Simulation summary

At the DFT-r2SCAN level, a neutral O interstitial (O_i) in body-centered cubic tantalum metal (32 atoms/cell) shows a density of states within about 0.4 eV of the Fermi level of 1.075 states/eV per atom.

According to r²SCAN+D3(BJ), neutral interstitial C (C_i) in Pu2C3-type lanthanum sesquicarbide (40 atoms/cell) has a density of states within about 0.4 eV of the Fermi level of 0.476 states/eV per atom.

According to DFT-PBE, trigonal HfW5N6 (hafnium tungsten nitride) in P-31m, no. 162 has a density of states within about 0.4 eV of the Fermi level of 0.430 states/eV per atom.

At the PBE+D3(BJ) level, SnMoSe2S2 in Pm shows a density of states within about 0.4 eV of the Fermi level of 0.310 states/eV per atom.

At the DFT-r2SCAN level, Zr substituting for Ti in HfTi2N3 in I4/mmm (10% Zr) shows a density of states within about 0.4 eV of the Fermi level of 0.362 states/eV per atom.

According to DFT (LDA), a P-on-S substitution (P_S) (4-fold site) in orthorhombic AgTaS3 (silver tantalum sulfide) in Cmcm, no. 63 (5.56% P-doped) (remark: doubtful) has a density of states within about 0.4 eV of the Fermi level of 0.152 states/eV per atom.

According to PBE+D3(BJ), a Se-on-I substitution (Se_I) in hexagonal MoPI in P6_3mc, no. 186 (25% Se-doped) has a density of states within about 0.4 eV of the Fermi level of 0.348 states/eV per atom.

According to DFT-PBEsol, Lu2Pd2Pb in P4/mbm has a density of states within about 0.4 eV of the Fermi level of 0.508 states/eV per atom.

According to DFT-r2SCAN, trigonal Ti3CN2 in P-3m1, no. 164 has a density of states within about 0.4 eV of the Fermi level of 0.361 states/eV per atom.

At the DFT-r2SCAN level, tetragonal LaCu2Ge2 (lanthanum copper germanide) in I4/mmm, no. 139 shows a density of states within about 0.4 eV of the Fermi level of 0.261 states/eV per atom.

At the DFT (LDA) level, tetragonal Ti-Cu-Al compound TiCuAl2 in P4/mmm, no. 123 shows a density of states within about 0.4 eV of the Fermi level of 0.476 states/eV per atom.

According to DFT-r2SCAN, N substituting for O (site 1 of 4) in KLaFeTaO6 in P4mm (8.33% N) (remark: not the ground state) has a density of states within about 0.4 eV of the Fermi level of 0.111 states/eV per atom, a spin polarisation near the Fermi level of 42.37 %, a net spin moment of the cell of 8.721 μB and a largest spin moment on one atom of 3.447 μB.

At the DFT-r2SCAN level, a neutral Nd monovacancy (V_Nd) in a sheet of NdLaTe6 (neodymium lanthanum telluride) (32 atoms/cell) shows a density of states within about 0.4 eV of the Fermi level of 0.552 states/eV per atom, a spin polarisation near the Fermi level of 14.44 %, a net spin moment of the cell of 9.089 μB and a largest spin moment on one atom of 3.204 μB.

At the MS2 level, tetragonal Mn4CoNiCu2Sb4 in I-42m, no. 121 shows a density of states within about 0.4 eV of the Fermi level of 0.268 states/eV per atom, a spin polarisation near the Fermi level of 54.27 % and a largest spin moment on one atom of 3.937 μB.

According to DFT-PBE, a neutral C monovacancy (V_C) (next to 6 Ta) in monoclinic HfTa4C5 (tetratantalum hafnium pentacarbide) in C2/m, no. 12 (30 atoms/cell) has a density of states within about 0.4 eV of the Fermi level of 0.295 states/eV per atom.

According to DFT-PBEsol, a neutral H interstitial (H_i) in fcc cobalt (27 atoms/cell) has a density of states within about 0.4 eV of the Fermi level of 1.104 states/eV per atom, a spin polarisation near the Fermi level of -60.50 %, a net spin moment of the cell of 43.12 μB and a largest spin moment on one atom of 1.650 μB.

At the DFT-PBEsol level, a Cd-on-Mg substitution (Cd_Mg) in orthorhombic Ba2MgInGe2 (barium magnesium indium germanide) in Pmm2, no. 25 (1/4 substitution) shows a density of states within about 0.4 eV of the Fermi level of 0.475 states/eV per atom.

At the DFT-PBEsol level, a neutral Ge-on-Pb antisite (next to 2 Ge and 2 Pb) in GePb2 in I-4m2 (30-atom cell) shows a density of states within about 0.4 eV of the Fermi level of 0.285 states/eV per atom.

According to optB88-vdW, neutral Si on the C site (Si_C) in rhombohedral SnSi3CGe3 in R3m, no. 160 (32 atoms/cell) has a density of states within about 0.4 eV of the Fermi level of 0.052 states/eV per atom.

At the optB86b-vdW level, a Ta-on-Sc substitution (Ta_Sc) in CsCl-type ScAg (1/16 substitution) shows a density of states within about 0.4 eV of the Fermi level of 1.043 states/eV per atom.

According to DFT-PBE, an Au-on-Pd substitution (Au_Pd) in tetragonal Pd-Cu compound PdCu3 in P4/mmm, no. 123 (25% Au-doped, under -2% (001) epitaxial strain) has a density of states within about 0.4 eV of the Fermi level of 0.306 states/eV per atom.

At the DFT (LDA) level, cubic Ti3AlN4 (titanium aluminum nitride) in P-43m, no. 215 shows a density of states within about 0.4 eV of the Fermi level of 0.548 states/eV per atom.

At the DFT-PBE level, neutral interstitial Si (Si_i) in orthorhombic CaZn2Si2 (calcium zinc silicide) in Imm2, no. 44 (25 atoms/cell) shows a density of states within about 0.4 eV of the Fermi level of 0.275 states/eV per atom.

According to revTPSS, a Ru-on-Ir substitution (Ru_Ir) in orthorhombic IrPtSi2 (iridium platinum silicide) in Pmn2_1, no. 31 (12.5% Ru-doped) (remark: doubtful: the average over energy may be far from the value at the Fermi level itself, and can even change the other way) has a density of states within about 0.4 eV of the Fermi level of 0.162 states/eV per atom.

According to DFT-PBE, rhombohedral PtBiSb (platinum bismuth antimonide) in R3, no. 146 has a density of states within about 0.4 eV of the Fermi level of 0.290 states/eV per atom.

According to DFT-PBE, a Pt-on-Co substitution (Pt_Co) (site 1 of 2) in tetragonal Nb-Co compound NbCo3 in P4/mmm, no. 123 (8.33% Pt-doped, under -2% (001) epitaxial strain) has a density of states within about 0.4 eV of the Fermi level of 0.854 states/eV per atom, a spin polarisation near the Fermi level of -30.02 %, a net spin moment of the cell of 4.863 μB and a largest spin moment on one atom of 0.605 μB.

At the DFT-PBEsol level, a neutral Al monovacancy (V_Al) (next to 8 Al, 3 Nb and 1 Ti) in monoclinic Ti-Nb-Al compound TiNbAl6 in C2/m, no. 12 (24 atoms/cell) shows a density of states within about 0.4 eV of the Fermi level of 0.509 states/eV per atom.

According to DFT-PBE, a neutral Si-on-Ni antisite in PtNiSi2 in Pmc21 (32-atom cell) has a density of states within about 0.4 eV of the Fermi level of 0.300 states/eV per atom.

At the rSCAN level, a sheet of Mo2Te3Se shows a density of states within about 0.4 eV of the Fermi level of 0.240 states/eV per atom.

At the PBE+D3(BJ) level, a neutral Se vacancy in HfSnS2Se2 in P2/m (under +0.5% of biaxial strain in the (100) plane, 24-atom cell) shows a density of states within about 0.4 eV of the Fermi level of 0.127 states/eV per atom.

According to rSCAN, α-zirconium in P6_3/mmc, no. 194 has a density of states within about 0.4 eV of the Fermi level of 0.969 states/eV per atom.

According to DFT-PBE, hexagonal Co-Cu compound Co3Cu in P-6m2, no. 187 has a density of states within about 0.4 eV of the Fermi level of 0.968 states/eV per atom, a spin polarisation near the Fermi level of -62.67 %, a shear modulus (Hill average) of 68.12 GPa, a Young's modulus (Hill average) of 181.8 GPa, an elastic constant C11 of 285.0 GPa and an elastic constant C12 of 179.4 GPa.